Hf₆CoNi₃Si₆ (space group Cm), (001) in-plane biaxial strain of +1.5% by PBEsol -> lattice constant a 9.929 Å, unit-cell parameter b 3.859 Å, c-axis lattice parameter 12.64 Å, mass per unit volume 10.11 g/cm^3, mean nearest-neighbour distance 2.445 Å, shortest Si–neighbor distance in the first coordination shell 2.265 Å